Compound; Case; Method; Remark; Result
model 2 of the a-SiO2/a-InGaZnO4 interface with a nearby O vacancy and added N; within non-crystalline InGaZnO4, 1.3 Å from interface no. 2; TASK; "one site in one model; a metastable level in HSE06; the glass itself may hold the carrier; the defect moves or rebonds away from this site; includes a wider rearrangement of the stack; the same calculation in HSE06 missed its lab check"; transition level above valence band of amorphous InGaZnO4 (+4/+3) 0.36 eV
O vacancy next to 2 substitutional N on 2 neighboring O sites, near the interface of amorphous Al2O3 on amorphous InGaZnO4; within non-crystalline InGaZnO4, 0.2 Å from interface no. 1; HISS; "one site in one model; one charge is only metastable; involves a charge at which two N have bonded as N2 or its anion; the defect moves or rebonds away from this site; includes a wider rearrangement of the stack; an unsure charge correction; the same calculation in HSE06 missed its lab check"; "transition level above valence band of amorphous InGaZnO4 (+3/+2) 3.60 eV; transition level above valence band of amorphous InGaZnO4 (+2/+1) 3.65 eV"
C on O's site near the interface of amorphous HfO2 on amorphous InGaZnO4; 1.0 Å into the amorphous InGaZnO4 from interface 2; r2SCAN; "one site in one model; one charge is only metastable; includes a wider rearrangement of the stack; the same calculation in HSE06 missed its lab check"; "transition level above valence band of amorphous InGaZnO4 (+6/+5) 2.54 eV; transition level above valence band of amorphous InGaZnO4 (+4/+3) 3.22 eV"